DFT results

compound  space group  case  functional  result
ordered TaAs1.5P0.5  #8  uniaxial [001] strain of +2%  PBEsol  longest distance from As to its first shell of neighbours 2.970 Å; mean transverse strain -0.426 %
Tl3AsSe2S  #8  (001) biaxial strain, ε = +2.25%  PBEsol  longest distance from As to its first shell of neighbours 2.427 Å; strain normal to the (001) plane -2.277 %
ordered Ga0.25Al0.75As  #38  (100) biaxial strain, ε = +1.2%  PBEsol  longest distance from As to its first shell of neighbours 2.482 Å; strain normal to the (100) plane -0.695 %
MnVAs2Br2  #6  at 0.5 GPa  PBEsol  longest distance from As to its first shell of neighbours 2.419 Å; change in volume -1.126 %
AlB5As6  Amm2  -  PBE+D3(BJ)  longest distance from As to its first shell of neighbours 2.037 Å
NbMo3As4  #6  (001) biaxial strain, ε = +1%  PBEsol  longest distance from As to its first shell of neighbours 3.026 Å; strain normal to the (001) plane -0.976 %
ordered InP0.6As0.4  #8  uniaxial [001] strain of -0.5%  r2SCAN  longest distance from As to its first shell of neighbours 2.633 Å; mean transverse strain 0.114 %
Ga7AlP3As5  #8  uniaxial [001] strain of -3%  PBE  longest distance from As to its first shell of neighbours 2.486 Å; mean transverse strain 0.693 %
ordered In0.5Ga0.5As  #8  uniaxial [100] strain of +2.4%  PBE  longest distance from As to its first shell of neighbours 2.721 Å; mean transverse strain -0.573 %
InAlPAs  #25  uniaxial [100] strain of -1%  PBEsol  longest distance from As to its first shell of neighbours 2.596 Å; mean transverse strain 0.276 %
GaAl3Sb2As2  #6  uniaxial [010] strain of +1%  r2SCAN  longest distance from As to its first shell of neighbours 2.518 Å; mean transverse strain -0.231 %
ordered GaAs0.5Sb0.5  #26  -  PBE  longest distance from As to its first shell of neighbours 2.530 Å
Li2BiAsF12  #2  (001) biaxial strain, ε = +0.8%  PBE  longest distance from As to its first shell of neighbours 1.769 Å; strain normal to the (001) plane -0.336 %
Ba2Al4AsP3  #4  uniaxial [100] strain of -1%  PBE  longest distance from As to its first shell of neighbours 2.569 Å; mean transverse strain 0.365 %
In4P2AsSb  #6  uniaxial [001] strain of +0.75%  r2SCAN  longest distance from As to its first shell of neighbours 2.707 Å; mean transverse strain -0.205 %
Y4BiAsO4  #12  uniaxial [010] strain of -4.5%  PBEsol  longest distance from As to its first shell of neighbours 3.875 Å; mean transverse strain 1.618 %
GaAlNAs  #25  uniaxial [001] strain of -3%  PBEsol  longest distance from As to its first shell of neighbours 2.376 Å; mean transverse strain 1.132 %
In6PAs5  #8  (100) biaxial strain, ε = -1.5%  r2SCAN  longest distance from As to its first shell of neighbours 2.637 Å; strain normal to the (100) plane 1.623 %
In2Ga2AlAs5  #44  (001) biaxial strain, ε = +3.6%  PBEsol  longest distance from As to its first shell of neighbours 2.637 Å; strain normal to the (001) plane -3.792 %
In3Ga2P3As2  #44  (010) biaxial strain, ε = +0.75%  LDA  longest distance from As to its first shell of neighbours 2.589 Å; strain normal to the (010) plane -0.484 %
Ga4Al4As7Sb  #6  uniaxial [001] strain of -1%  PBEsol  longest distance from As to its first shell of neighbours 2.482 Å; mean transverse strain 0.216 %
OsFeSb3As  #6  uniaxial [010] strain of -1.5%  PBEsol  longest distance from As to its first shell of neighbours 2.786 Å; mean transverse strain 0.272 %
ordered Co3As0.5P0.5  #5  (010) biaxial strain, ε = -1.5%  PBEsol  longest distance from As to its first shell of neighbours 2.432 Å; strain normal to the (010) plane 1.784 %
RuAs4  #14  (100) biaxial strain, ε = -1%  PBE  longest distance from As to its first shell of neighbours 2.601 Å; strain normal to the (100) plane 0.873 %